[r²SCAN] half-Heusler YNiBi [F-43m]: theoretical band gap = 0.3 eV
[r2SCAN+U] monoclinic TiPdCoO6 [P2/c]: magnetic moment = 0.0 μB per atom
[r2SCAN+U+rVV10] monoclinic Pb4Fe3ScO16B4 [P2_1/c]: max. atomic moment = 3.95 Bohr magnetons, magnetic polarization J = 0.16 T, energy advantage of parallel spin alignment over the best alternative arrangement = -25 meV per magnetic atom
[r2SCAN+U] tetragonal Tc2Ti3O10 [I4_1md]: magnetic moment = 0.0 μB per atom
[r²SCAN] Ba4TaV3O12 [Immm]: bulk modulus = 160 GPa
[the RPA on formation and cohesion (on r2SCAN's orbitals)] orthorhombic AlY2LaO6 [Cmc2_1]: ACFDT-RPA formation energy = -3.72 eV per atom
[r²SCAN] orthorhombic NbHfSi2 [Pmc2_1]: density = 8.44 g/cm³, energy relative to competing phases = 80 meV/atom, cohesive energy (E_coh) = 6.25 eV per atom, electronic density of states at the Fermi level N(E_F) = 0.42 per eV per atom
[r²SCAN] monoclinic MoSi2O7 [C2]: theoretical band gap = 4.2 eV
[r2SCAN+DMFT at 600 K, paramagnetic] K3BaNb4O12 [Im-3m], double counting: following, bands: r2scan, kelvin: 600: paramagnetic DMFT band gap = 0.0 eV, m*/m_band (DMFT) = 1.09, electronic specific heat coefficient γ per formula unit from dynamical mean-field theory = 10.0 mJ/(mol K²), largest PM-state long-lived site magnetic moment along one axis calculated with DMFT = 0.10 Bohr magnetons, largest instantaneous local magnetic moment along one axis from DMFT = 1.36 Bohr magnetons
[r2SCAN+rVV10] orthorhombic PtCuSe2 [Immm]: theoretical band gap = 0.0 eV
[r²SCAN] Co2GeO4 [I-42d]: max. atomic moment = 2.42 Bohr magnetons, magnetic polarization J = 0.00 T, energy advantage of parallel spin alignment over the best alternative arrangement = -24 meV per magnetic atom [experiment: Co2GeO4 (spinel, Fd-3m): ordered moment = 3.2 μB (for Co, neutron diffraction)]
[r²SCAN] hexagonal RuCrSrBaO6 [P6_3mc]: energy relative to competing phases = 15 meV/atom
[r²SCAN] orthorhombic ZnPdP2 (100) surface [Pca2_1]: work function = 4.7 eV
[r²SCAN] Co2Ni [P-3m1]: formation energy from the elements = 0.0 eV per atom
[r²SCAN] tetragonal BaLi2I4 [I422]: theoretical band gap = 4.1 eV
[r²SCAN] orthorhombic MnHfGe [Pnma]: formation energy from the elements = -0.6 eV per atom
[r2SCAN+U] tetragonal CrSrF4 [I4/mcm]: formation energy from the elements = -3.5 eV per atom
[r2SCAN+rVV10] orthorhombic Sn2Zn2As3P [P222_1]: magnetic moment = 0.0 μB per atom
[r²SCAN] BaFe2O3 [I41/amd]: magnetic moment = 0.0 μB per atom
[r²SCAN] orthorhombic Cu3Si [Pmmn]: magnetic moment = 0.0 μB per atom
[r2SCAN+rVV10] TiSe2 [Fd-3m]: formation energy from the elements = -1.3 eV per atom
[r²SCAN] cubic ordered W0.875Mo0.125 [Im-3m]: strain at ultimate tensile strength (UTS) = 12 %, σ_ideal for tension along a cube edge = 31.6 GPa
[r²SCAN] cubic Ba2HF3 [Pn-3m]: magnetic moment = 0.0 μB per atom
[r²SCAN] cubic Ni24Mn3Ge5 [Pm-3m]: max. atomic moment = 3.57 Bohr magnetons, magnetic polarization J = 0.66 T, Fermi-level spin polarization magnitude = 34 %, energy advantage of parallel spin alignment over the best alternative arrangement = 171 meV per magnetic atom